Calculations on Au₄I₃Cl (No. 35) with rev-vdW-DF2 yield a density ρ of 8.13 g/cc and a formation energy ΔE_cp relative to the most competing phases of 22 meV atom⁻¹.

Calculations on Ba₂SrWO₆ (No. 216) with r²SCAN yield a density ρ of 6.23 g/cc, a formation energy ΔE_cp relative to the most competing phases of 242 meV atom⁻¹ and an E_coh per atom of 5.84 eV/atom.

With r2SCAN+U, we obtain for BaAl₂TiO₆ (No. 1) a density ρ of 3.92 g/cc and a formation energy ΔE_cp relative to the most competing phases of 139 meV atom⁻¹.

With r2SCAN+U, we obtain for La₂NiScO₆ (No. 12) a density ρ of 6.42 g/cc and a formation energy ΔE_cp relative to the most competing phases of 42 meV atom⁻¹.